{"compound": "In1 Nb3", "space_group": "Pm-3n", "system": "Ti_Nb defect, 1 in 24", "method": "r2SCAN meta-GGA", "remark": "doubtful: the cells may differ in a second way, such as a distortion that only some of them made, so their differences needn't come from the stated change", "near-Fermi-level density of states (DOS, window half-width ≈ 0.4 eV) [states/eV per atom]": 1.170}
{"compound": "Al5 Pd1", "space_group": "I4/mcm", "method": "DFT-LDA", "near-Fermi-level density of states (DOS, window half-width ≈ 0.4 eV) [states/eV per atom]": 0.273}
{"compound": "(100)-oriented Co1 Fe2 Ni3 surface", "space_group": "Cmmm", "system": "6.9 Å film", "method": "r2SCAN+rVV10", "near-Fermi-level density of states (DOS, window half-width ≈ 0.2 eV) [states/eV per atom]": 0.728, "maximum local spin moment [μB]": 3.256}
{"compound": "(010)-oriented B2 Fe1 Ni1 surface", "space_group": "P21/m", "system": "6.0 Å film", "method": "DFT (PBEsol)", "surface energy σ [J/m²]": 3.3}